{"formula": "As substituting for Si at the Σ5 (001) twist grain boundary in diamond-cubic Si", "case": "charge number +1, interfacial solute concentration of one atom per 1.48 nm^2", "xc": "hybrid DFT (HSE06)", "remark": "not checked against measurements; no finite-size charge correction", "segregation energy from a substitutional site in bulk Si (negative if bound) (most stable site) [eV]": -0.26}